C at the Ir/TaN coincidence phase boundary, (111) plane of Ir against the N-terminated (0001) plane of WC-type TaN, substitution at the most open Ir site, coverage one solute per 1.02 nm², 16 and 13 surface cells matched, relative rotation 13.9°, TaN strained 2.7% and 2.7% / r²SCAN (remark: not checked against measurements; an idealized interface, with no sites tried inside the TaN; the solute relaxes over 1 Å off that site) / solute binding energy relative to an interstitial site in bulk Ir, negative if bound: -2.02 eV